Computed values

Calculations on rutile TiO2 (P42/mnm) with MACE-MPA-0 (machine-learned potential) yield an elastic stiffness coefficient c44 of 109.0 GPa and a Poisson's ratio (Hill) of 0.278. Experiment gives it a C44 of 125 GPa (rutile, single crystal, 293 K) and a Poisson's ratio of 0.28 (rutile).
Calculations on Ca2NiCd3Ga4 (P-4m2, No. 115) with MACE-MPA-0 (machine-learned potential) yield an elastic stiffness coefficient c44 of 3.80 GPa, a Poisson's ratio (Hill) of 0.412, a polycrystalline longitudinal sound velocity of 3.173 km s⁻¹, an aggregate shear-wave velocity VS of 1.226 km s⁻¹ and a Debye temperature from elastic wave velocities of 147.8 K.
With EAM (force field), we obtain for Zr5Ta (P-62m, No. 189) an elastic stiffness coefficient c44 of 28.85 GPa, a Poisson's ratio (Hill) of 0.366, a polycrystalline longitudinal sound velocity of 4.271 km s⁻¹, an aggregate shear-wave velocity VS of 1.961 km s⁻¹ and a Debye temperature from elastic wave velocities of 233.6 K.
Calculations on TiPt2Al (P4/mmm) with HSE06 (remark: doubtful: differences from other cells or methods may come from unequal k-meshes, smearings or other settings) yield an elastic stiffness coefficient c44 of 114.4 GPa.
Calculations on Na2ZrSO6 (R-3, No. 148) with MACE-MPA-0 (machine-learned potential) yield an elastic stiffness coefficient c44 of 83.73 GPa, a Poisson's ratio (Hill) of 0.278, a polycrystalline longitudinal sound velocity of 8.125 km s⁻¹, an aggregate shear-wave velocity VS of 4.508 km s⁻¹ and a Debye temperature from elastic wave velocities of 678.3 K.
With EAM (force field), we obtain for Co4Pd4PtCu4 (I4/m, No. 87) an elastic stiffness coefficient c44 of 74.27 GPa, a Poisson's ratio (Hill) of 0.358, a polycrystalline longitudinal sound velocity of 4.350 km s⁻¹, an aggregate shear-wave velocity VS of 2.043 km s⁻¹ and a Debye temperature from elastic wave velocities of 292.0 K.
With PET-OMAD-S (machine-learned potential), we obtain for In2GaAlN4 (P3m1, No. 156) an elastic stiffness coefficient c44 of 56.18 GPa, a Poisson's ratio (Hill) of 0.305, a Vickers hardness predicted by an empirical model of 10.34 GPa, a polycrystalline longitudinal sound velocity of 6.370 km s⁻¹, an aggregate shear-wave velocity VS of 3.372 km s⁻¹ and a Debye temperature from elastic wave velocities of 475.1 K.
With PET-MAD-S 1.6 (machine-learned potential), we obtain for Ti2NbMo3 (R-3m, No. 166) an elastic stiffness coefficient c44 of 66.51 GPa, a Poisson's ratio (Hill) of 0.316, a polycrystalline longitudinal sound velocity of 6.087 km s⁻¹, an aggregate shear-wave velocity VS of 3.155 km s⁻¹ and a Debye temperature from elastic wave velocities of 406.5 K.